V$_2$RuOs(221) (Fm$\bar{3}$m, no. 225) | DFT (r2SCAN) | surface energy: 2.9 J/m2
ZnTeO$_4$(11$\bar{1}$) (P2/c, no. 13) | DFT (r2SCAN) | surface energy: 0.8 J/m2
NiGeTeO$_6$(0001) (P$\bar{3}$1c, no. 163) | DFT (r2SCAN) | surface energy: 0.8 J/m2
BiTeSe$_4$(20$\bar{1}$) (P2/m, no. 10) | r2SCAN+rVV10 | surface energy: 0.2 J/m2
Nb7InGa24 (P4/mmm), (111) surface | DFT (r2SCAN) | surface energy: 1.0 J/m2
ScHfOs2 (Fm-3m), (100) surface | DFT (r2SCAN) | surface energy: 2.9 J/m2
AgSn2Te3 (P-3m1), (01-13) surface | r2SCAN+rVV10 | surface energy: 0.5 J/m2
Sc4Se3S (Pm-3m), (100) surface | r2SCAN+rVV10 | surface energy: 0.6 J/m2